crystal & symmetry & case & theory & remark & result \\
\hline
Co & Fm$\bar{3}$m, no. 225 & interstitial Br, spin-polarized FM, ground-state site, Br referenced to HBr with H$_2$ released & PBEsol on rescaled RPBE geometries & not checked against measurements; the small cell strains the interstitial, raising its energy & energy of solution ΔE$_{sol}$ (ZPE not included) 6.25 eV; ZPE-corrected solution energy (ZPE from RPBE) 6.26 eV \\
Ta$_2$AlC & P6$_3$/mmc, no. 194 & Re-for-Al substitution & PBEsol on r2SCAN geometries & not checked against measurements & Re impurity formation energy, referenced to bulk Re and bulk Al 1.34 eV \\
Ni$_3$Si & Pm$\bar{3}$m, no. 221 & interstitial He, most favorable site, He coordination: 3 Ni + 1 Si, reference state: He(g) & r2SCAN meta-GGA & not checked against measurements & energy of solution ΔE$_{sol}$ (ZPE not included) 5.13 eV; heat of solution with zero-point correction 5.24 eV \\
Pd$_2$Si & P$\bar{6}$2m, no. 189 & He bound to the Pd vacancy, lowest of the inequivalent Pd sites, He coordinated by 5 Si and 12 Pd, vacancy formation included, He from He gas, removed Pd referenced to the pure element & r2SCAN+rVV10 on rescaled r2SCAN geometries & not checked against measurements & energy of solution ΔE$_{sol}$ (ZPE not included) 2.54 eV; zero-point-corrected dissolution energy (zero-point term from r²SCAN) 2.62 eV \\
an extra Y atom in fluorosilicate glass (SiOF) with 7% F & - & charge 0, mean over cells' lowest sites & HSE06 on r2SCAN geometries & not checked against measurements; the glass is a bond-switching model; charge or spin leaves the guest in some cells & insertion energy relative to an isolated Y atom -3.16 eV \\
amorphous Y$_2$O$_3$ with one added Ga atom & - & net charge 0, mean of per-cell minimum-energy sites & PBEsol on r2SCAN geometries & not checked against measurements; a learned potential made the glass; the glass settled further in some cells & E$_{sol}$ (ref. bulk Ga) 1.24 eV; insertion energy relative to an isolated Ga atom -1.83 eV \\
amorphous Ni$_{55}$W$_{45}$ with one added B atom & - & relaxed from the largest voids, site-averaged & r2SCAN meta-GGA & not checked against measurements; a learned potential made the glass & E$_{sol}$ (ref. bulk B) -1.26 eV; dissolution energy at the saddle point of the lowest-barrier hop, relative to bulk B 0.11 eV \\
amorphous GeSe with one added Co atom & - & net charge 0, mean of per-cell minimum-energy sites & DD-PBE0 on r2SCAN geometries & not checked against measurements; a learned potential made the glass; an electronic state is unsure & insertion energy relative to an isolated Co atom -4.41 eV \\
Ti$_5$Si$_3$ & P6$_3$/mcm, no. 193 & Ca-for-Ti substitution, most stable of the symmetry-inequivalent sites, chemical-potential limits from the pure elements or the onset of spontaneous vacancies, other compounds neglected & RPBE on r2SCAN geometries & not checked against measurements & defect formation energy of dissolved Ca, Ti-rich chemical potentials, bulk Ca reference 1.98 eV; defect formation energy of dissolved Ca, Si-rich chemical potentials, bulk Ca reference 0.78 eV \\
amorphous GeSe & - & one H2 molecule, at one cell's lowest site, centred 3.42 Å from the nearest atom of the undisturbed glass, closest contact H to Se 3.21 Å & r2SCAN on r2SCAN+rVV10 geometries & not checked against measurements; a learned potential made the glass & incorporation energy E$_{inc}$ (free-gas reference, negative means bound) -0.04 eV \\
RuAl & Pm$\bar{3}$m, no. 221 & In-for-Ru substitution & PBEsol on r2SCAN geometries & not checked against measurements & In impurity formation energy, referenced to bulk In and bulk Ru 1.07 eV \\
Ru$_2$Al$_3$ & I4/mmm, no. 139 & interstitial Br, ground-state configuration, 2 Al and 4 Ru around Br, matrix Al forced out of lattice positions, Br supplied by HBr with loss of H$_2$ & RPBE on rescaled r2SCAN geometries & not checked against measurements; the small cell strains the interstitial, raising its energy & energy of solution ΔE$_{sol}$ (ZPE not included) 6.67 eV; zero-point-corrected dissolution energy (zero-point term from r²SCAN) 6.69 eV \\
TaN & P$\bar{6}$m2, no. 187 & K-for-Ta substitution, element-rich limits at μ$_i$ = μ$_i$(pure element) or where a vacancy formation energy reaches zero, other compounds neglected & optB86b-vdW on r2SCAN geometries & not checked against measurements; a structure wasn't relaxed in its final electronic state & defect formation energy of dissolved K, Ta-rich chemical potentials, bulk K reference 6.81 eV; defect formation energy of dissolved K, N-rich chemical potentials, bulk K reference 4.14 eV \\
MoC & P$\bar{6}$m2, no. 187 & Rh-for-Mo substitution, element-rich limits at μ$_i$ = μ$_i$(pure element) or where a vacancy formation energy reaches zero, other compounds neglected & r2SCAN meta-GGA & not checked against measurements & defect formation energy of dissolved Rh, Mo-rich chemical potentials, bulk Rh reference 1.81 eV; defect formation energy of dissolved Rh, C-rich chemical potentials, bulk Rh reference 1.39 eV \\
Re & P63/mmc & Ge on Re's site & optB86b-vdW on r2SCAN geometries & not checked against measurements & solution energy of Ge relative to bulk Ge 0.67 eV \\
WC & P$\bar{6}$m2, no. 187 & Ar bound to the C vacancy, Ar neighbors: 6 W + 8 C, incl. vacancy formation energy, μ(Ar) from Ar(g), μ(C) from elemental C & PBEsol on rescaled r2SCAN geometries & not checked against measurements & energy of solution ΔE$_{sol}$ (ZPE not included) 10.70 eV; zero-point-corrected dissolution energy (zero-point term from r²SCAN) 10.77 eV \\